Simulation summary

- clean (110)-oriented RuAl surface, surface Ru atom (bonded to 6 Al and 4 Ru, and to N of the adsorbate; 0.2 Å above the adsorbate-free surface's top heavy atom) beside intact adsorbed HNEt2, coverage = 1.00/nm2: r2SCAN ΔSCF on r2SCAN+rVV10 geometries (remark: its lab check passed, but had no case like this; its calibration, in a metal, may not carry over) Ru 3d5/2 core-level binding energy (CLBE, Fermi-level reference, aligned to one measured peak) 278.84 eV
- 5-layer stack of WSe2 in AbA CaC AbA BcB CbC stacking, stacking sequence read from the bottom up, capital letters denote anions: rev-vdW-DF2 (remark: not checked against measurements) electrostatic potential offset of layer 2 relative to layer 1 (averaged over each layer's atoms, layers labelled from the bottom) 60.7 mV, electrostatic potential offset of layer 3 relative to layer 2 (averaged over each layer's atoms, layers labelled from the bottom) -51.9 mV, electrostatic potential offset of layer 4 relative to layer 3 (averaged over each layer's atoms, layers labelled from the bottom) -52.6 mV, electrostatic potential offset of layer 5 relative to layer 4 (averaged over each layer's atoms, layers labelled from the bottom) -10.8 mV